Calculated properties

In-Ga-Zn oxide (amorphous, 1:4:1 metal atomic ratio), O atom (bonded to 2 In and 1 Ga; 3.80 Å from the defect) at interstitial H (charge +1; as a hydroxyl; nearest metals Ga at 2.3 Å, Ga at 2.6 Å, In at 2.7 Å, Zn at 3.0 Å and Ga at 3.2 Å) | r²SCAN (remark: not checked against measurements; a learned potential made the glass; without the cell's charged background, about 0.2 eV higher per unit of positive charge; with the core hole its sign may differ) | initial-state O 1s core-level shift (CLS) from the mean O binding energy in the defect-free film -0.10 eV | initial-state O 1s core-level shift (CLS) from the same atom's binding energy in the pristine structure 0.20 eV
amorphous In-Ga-O with In:Ga = 2:1, O atom (bonded to 1 In and 2 Ga; 3.41 Å from the defect) at interstitial H (charge +1; as a hydroxyl; nearest metals In at 2.6 Å, Ga at 2.6 Å, In at 2.7 Å, In at 2.8 Å and In at 3.5 Å) | r²SCAN (remark: not checked against measurements; a learned potential made the glass; without the cell's charged background, about 0.2 eV higher per unit of positive charge; with the core hole its sign may differ) | initial-state O 1s core-level shift (CLS) from the mean O binding energy in the defect-free film -0.22 eV | initial-state O 1s core-level shift (CLS) from the same atom's binding energy in the pristine structure -0.03 eV
In-Ga-Zn oxide (amorphous, 1:1:2 metal atomic ratio), O atom (bonded to 3 In; 3.31 Å from the defect) at an O vacancy with one H 2.4 Å away (charge -1; as H on metal; the missing O was bonded to 1 In, 1 Ga and 2 Zn; the metals nearest to the vacant site are Zn at 1.5 Å, Zn at 1.6 Å, In at 2.0 Å, Ga at 3.0 Å and Ga at 3.6 Å) | r²SCAN (remark: not checked against measurements; a learned potential made the glass; it may ionize in a larger cell; metals trap two of the electrons, and in HSE06 such forms are almost never as stable as charge +1; includes a lasting rearrangement of the glass; without the cell's charged background, about 0.2 eV higher per unit of positive charge; with the core hole its sign may differ) | initial-state O 1s core-level shift (CLS) from the mean O binding energy in the defect-free film -0.22 eV | initial-state O 1s core-level shift (CLS) from the same atom's binding energy in the pristine structure 0.05 eV
a-Ga$_2$O$_3$, O atom (bonded to 3 Ga; 2.75 Å from the defect) at an O vacancy (charge 0; the missing O was bonded to 3 Ga; nearest metals Ga at 1.4 Å, Ga at 1.7 Å, Ga at 2.5 Å, Ga at 3.3 Å and Ga at 3.4 Å) | r²SCAN (remark: not checked against measurements; a learned potential made the glass; with the core hole its sign may differ) | initial-state O 1s core-level shift (CLS) from the mean O binding energy in the defect-free film 0.15 eV | initial-state O 1s core-level shift (CLS) from the same atom's binding energy in the pristine structure -0.19 eV